Calculated properties

Crystal  Space group  Functional  Result
double perovskite IrGdSr2O6  -  r²SCAN  electrons per atom (filled shells, O 2p) 5.0; band centre from the Fermi level (filled shells, O 2p) -3.65 eV
SnAlGa2  R-3m, no. 166  r²SCAN  states at the Fermi level per eV per atom of its element (Ga 4s) 0.094; states at the Fermi level per eV per atom of its element (Ga 4p) 0.33; states at the Fermi level per eV per atom of its element (Al 3p) 0.19; states at the Fermi level per eV per atom of its element (Sn 5s) 0.082; states at the Fermi level per eV per atom of its element (Sn 5p) 0.31
ZnMo2O4  P1  r²SCAN+U  shear modulus 46.5 GPa; Young's modulus 127 GPa; Poisson ratio 0.37; density 6.40 g/cm³; hydrostatic bulk modulus 158 GPa; universal anisotropy index 0.13
KTlBeI4  P21/m  r²SCAN+rVV10  mean Bader charge (K) 0.84 e; mean Bader charge (Tl) 0.66 e; mean Bader charge (Be) 1.62 e; mean Bader charge (I) -0.78 e
Pb3CrLa5  P-62m, no. 189  r²SCAN  volume 32.5 Å³/atom
NbRb2Br4Cl2  I4/mmm, no. 139  r²SCAN+rVV10  electron mass (in the ab plane) 2.2 m_e; electron mass (along c) 1.4 m_e
CaRuGa4  Pmma  r²SCAN  quadrupole coupling size (Ru) 19.5 MHz; highest NQR line (Ru) 5.25 MHz
C3H7O8Yb  P-1, no. 2  r²SCAN+rVV10  bulk over shear modulus 2.38; longitudinal sound speed 3.79 km/s; transverse sound speed 1.97 km/s; mean sound speed 2.20 km/s; Debye temperature 309 K; minimum lattice thermal conductivity 0.96 W/(m K)
Al3Ni2Y  Cmcm, no. 63  r²SCAN  states at the Fermi level 0.42 per eV per atom
HfU3Rb2O12  R-3m, no. 166  r²SCAN  volume 18.5 Å³/atom
PuY2Li3S6  C2/m, no. 12  HSE06  computed least direct gap 2.55 eV
Ga4AuPd3  R3, no. 146  r²SCAN  nearest neighbours (Pd–Ga) 2.55 Å; nearest neighbours (Au–Ga) 2.62 Å